DFT results

1. ThHfSi₂O₈ (I4̄m2, No. 119): r2SCAN (remark: doubtful) mixing enthalpy with respect to I41/amd ThSiO₄ and I41/amd HfSiO₄ 67.54 meV atom⁻¹